{"formula": "ilmenite-type NiMnO3", "sg": "R-3", "case": "neutral Ni vacancy, Ni-rich", "xc": "r2SCAN+U", "formation enthalpy [eV]": 5.07}
{"formula": "YBiSe3", "sg": "R3m", "case": "V_Se[0], Se-rich", "xc": "HSE06+D3", "formation enthalpy [eV]": 2.39}
{"formula": "Au2BiSb3", "sg": "R-3", "case": "V_Bi[0], Bi-rich", "xc": "r2SCAN+rVV10", "formation enthalpy [eV]": 0.75}
{"formula": "Hf3GeO8", "sg": "I-42m", "case": "V_O[0], O-rich", "xc": "HSE06 hybrid DFT", "formation enthalpy [eV]": 4.22}
{"formula": "MnIr4", "sg": "I4/m", "case": "V_Ir[0], Ir-rich", "xc": "r2SCAN meta-GGA", "formation enthalpy [eV]": 2.05}
{"formula": "La2Fe2Ge2N", "sg": "C2/m", "case": "V_N[0], N-rich", "xc": "r2SCAN meta-GGA", "formation enthalpy [eV]": 3.16}
{"formula": "CaPb3Te4", "sg": "Cmmm", "case": "V_Pb[0], Pb-rich", "xc": "r2SCAN+rVV10", "formation enthalpy [eV]": 2.25}
{"formula": "Pr2PdO4", "sg": "Cmce", "case": "V_O[0], O-rich", "xc": "r2SCAN meta-GGA", "formation enthalpy [eV]": 1.45}